Calculated properties

We ran r²SCAN on tetragonal Co2Fe9Ni (space group P4/mmm) and found that its bulk elastic modulus is 186 GPa.
When tetragonal CoCuNi6 (space group P4/mmm) is calculated with MACE-MPA-0 (machine-learned potential), the bulk elastic modulus is 203 GPa.
When tetragonal Co4Ge3Ti (space group I4/mmm) is calculated with r²SCAN (remark: doubtful), the bulk elastic modulus is 184 GPa.
We ran MACE-MPA-0 (machine-learned potential) on anatase TiO2 (space group I41/amd) and found that its bulk elastic modulus is 176 GPa. In experiments on it, the bulk modulus is 179 GPa (anatase).
We ran PET-OMat-S (machine-learned potential) on tetragonal CdPbSe4Zn (space group I-4) and found that its bulk elastic modulus is 25 GPa.
When monoclinic Al7N3P2Sb2 (space group Cm) is calculated with PET-MAD-S 1.6 (machine-learned potential), the bulk elastic modulus is 102 GPa.
When cubic AgPd7 (space group Fm-3m) is calculated with HSE, the bulk elastic modulus is 160 GPa.
We ran r²SCAN on orthorhombic AlBa3GeSn2 (space group Imm2) and found that its bulk elastic modulus is 34 GPa.
We ran r²SCAN on cubic GeIrMnTi (space group F-43m) and found that its bulk elastic modulus is 239 GPa.
We ran PET-OMat-S (machine-learned potential) on rhombohedral Ag3CoSr4 (space group R-3m) (remark: not the ground state) and found that its bulk elastic modulus is 26 GPa.
We ran GGA-PBEsol on trigonal MgSeTe2Zn2 (space group P3m1) and found that its bulk elastic modulus is 48 GPa.
When tetragonal AuFPbTe (space group P4/nmm) is calculated with BEEF-vdW, the bulk elastic modulus is 49 GPa.